| Formula | Symmetry | Method | Remark | Directional harmonic mean hole mass ⟨1/mh*⟩⁻¹ [m_e] |
|---|---|---|---|---|
| C26H10F2N4S2 | P-1 | LAK | doubtful | 2.110 |